{"formula": "CaIr2In7 (100)", "sg": "I4/mmm", "case": "4.6 Å thick layer", "xc": "r2SCAN", "work function Φ [eV]": 3.83}
{"formula": "ordered Mg0.75Cd0.125Zn0.125S", "sg": "P4/mmm", "case": "substitutional As on the S site (next to 6 Mg), site fraction 1/16", "xc": "r2SCAN", "substitutional energy [eV]": 3.46}
{"formula": "Co2Pt", "case": "slab cut parallel to the (001) plane, roughly 11 angstroms thick", "xc": "PBEsol+SOC", "magnetic moment per atom [μB per atom]": 1.33}
{"formula": "Mg2CdSe3", "sg": "Cc", "xc": "SevenNet-l3i5 (machine-learned potential)", "formation enthalpy [eV per atom]": -1.03}
{"formula": "Sc4RhPd2Ga", "sg": "R-3m", "case": "In substituting for Ga, 1 in 4", "xc": "optPBE-vdW", "remark": "doubtful: it includes the strain energy of another functional's geometry", "substitutional energy [eV]": 0.54}
{"formula": "Y2Ni3Cu", "sg": "P63/mmc", "case": "neutral Y vacancy, 36-atom supercell", "xc": "HISS", "density of states within about 0.4 eV of the Fermi energy [states/eV per atom]": 0.350}
{"formula": "GaAlS3", "sg": "Cmc21", "case": "2D sheet, layer count 1", "xc": "r2SCAN", "remark": "doubtful: it includes the strain energy of another functional's geometry", "formation enthalpy [eV per atom]": -1.03}
{"formula": "TiNbGaC", "sg": "P-3m1", "case": "neutral Ga vacancy, 32-atom supercell", "xc": "r2SCAN", "density of states within about 0.4 eV of the Fermi energy [states/eV per atom]": 0.408}
{"formula": "α-MoB2", "case": "substitutional C on the B site, site fraction 1/16", "xc": "r2SCAN", "substitutional energy [eV]": 1.94}
{"formula": "CaScAuTe3 (010)", "sg": "P21/m", "case": "10.3 Å thick layer", "xc": "HISS", "ionization energy [eV]": 5.02}
{"formula": "Au2Cu8Ge", "case": "slab cut parallel to the (100) plane, approximately 13 Å thick, indexed in the unit cell of the ordered structure", "xc": "r2SCAN", "density of states within about 0.2 eV of the Fermi energy [states/eV per atom]": 0.335}
{"formula": "K4Ag2SbBi", "sg": "Amm2", "case": "neutral K vacancy (site 2 of 2), relative to the pure elements, supercell of 32 atoms", "xc": "r2SCAN+rVV10", "defect formation energy [eV]": 1.95}
{"formula": "Zr4CuAs", "sg": "P4/mcc", "case": "substitutional Pd on the Cu site, site fraction 1/4", "xc": "HSE06", "density of states within about 0.4 eV of the Fermi energy [states/eV per atom]": 0.655}
{"formula": "Cs2AgCuO4 (010)", "sg": "Amm2", "case": "13.0 Å thick layer", "xc": "HSE06", "ionization energy [eV]": 4.76}
{"formula": "ordered CdSnAs0.5Sb1.5", "sg": "C2", "case": "substitutional Ag on the Cd site, site fraction 1/8", "xc": "HSE06", "substitutional energy [eV]": 0.95}
{"formula": "Al2BAs3", "sg": "Imm2", "case": "substitutional Se on the As site (next to 2 Al and 2 B), site fraction 1/27", "xc": "DD-RSH-CAM", "computed widest gap in the density of states around E_F [eV]": 0.732, "computed HOMO-LUMO gap [eV]": 0.377, "total magnetic moment per cell [Bohr magnetons]": 1, "largest local magnetic moment (spin contribution) [Bohr magnetons]": 0.279}
{"formula": "AgAlSe2", "sg": "P-4m2", "xc": "PBEsol", "K_0 [GPa]": 62}
{"formula": "PbCdSnS3", "sg": "P3m1", "case": "(11-20) surface, 4.0 Å film", "xc": "sX-LDA", "computed electronic band gap [eV]": 2.24}
{"formula": "Co2Al (100)", "sg": "Cmmm", "case": "8.0 Å thick layer", "xc": "PBEsol+DMFT", "largest long-lived d-shell local moment in the paramagnetic state [Bohr magnetons]": 1.362, "largest unscreened (instantaneous) d-shell local moment [Bohr magnetons]": 1.788, "mass enhancement m*/m": 2.951}
{"formula": "LaSnBi2", "sg": "C2/m", "xc": "HSE06", "computed electronic band gap [eV]": 0.00}
{"formula": "Sc2CoGa", "case": "(110) film, about 9 Å thick, with Cu for the outermost Ga", "xc": "HSEsol", "density of states within about 0.2 eV of the Fermi energy [states/eV per atom]": 0.673}
{"formula": "MgIr4", "sg": "I4/m", "xc": "PBEsol", "density of states within about 0.2 eV of the Fermi energy [states/eV per atom]": 0.659, "shear modulus (VRH average) [GPa]": 158.4, "E_VRH [GPa]": 398.8, "elastic stiffness c11 [GPa]": 436.1, "elastic stiffness c12 [GPa]": 179.3, "elastic stiffness c13 [GPa]": 199.7}
{"formula": "Ta4Mo", "sg": "I4/m", "xc": "OFR2", "remark": "doubtful: it includes the strain energy of another functional's geometry", "formation enthalpy [eV per atom]": -0.08}
{"formula": "β-Si3N4", "case": "substitutional Pd on the Si site, site fraction 1/18", "xc": "LDA", "remark": "doubtful: it includes the strain energy of another functional's geometry", "substitutional energy [eV]": 8.86}